First-principles data

Q: What does PBEsol give for hexagonal ordered Ta0.5Nb0.5Co2 (P-6m2)?
A: The DOS within ~0.4 eV of EF is 1.386 states/eV per atom, the degree of spin polarisation around EF is -8.93 % and the maximum local spin moment is 0.776 μ_B.

Q: What does r2SCAN give for cubic Ta3SiGe4 (P-43m)?
A: The lowest optical phonon frequency at Γ (imaginary shown as negative) is -25.71 cm-1.

Task: estimate the WC result for β-cristobalite SiO2 (I-42d).
Answer: E_f -2.78 eV per atom
When SiO2 (α-tridymite) is measured, the formation enthalpy is -909.06 kJ/mol (298 K).

Task: estimate the PBE result for tetragonal ordered Hf0.75Zr0.25O2 (P-4m2) (biaxial ε∥ = -2%, (001) plane) (remark: doubtful).
Answer: directional harmonic mean hole mass ⟨1/mh*⟩⁻¹ 1.188 m0